Computed values

WSeTe, 2D sheet, +4.8% in-plane biaxial strain
functional: PBEsol
remark: doubtful
CBM depth below vacuum: 4.51 eV

chromium trichloride (CrCl$_{3}$), 2D sheet, +3% in-plane biaxial strain
functional: PBE
CBM depth below vacuum: 5.24 eV